Simulation summary

BaZrPI [R3m], (11-20) surface, 8.1 Å film / GGA-PBE / calculated bandgap: 0.00 eV
layered LiNbO2, (11-20)-oriented surface, film thickness 5.7 Å / r²SCAN / calculated bandgap: 0.20 eV
cubic ordered Si0.375Ge0.625 [P-43m] / GW (G0W0@PBE) / calculated bandgap: 0.94 eV
monoclinic Sn3Ge5S3Se5 [Pm] / rev-vdW-DF2 / calculated bandgap: 0.65 eV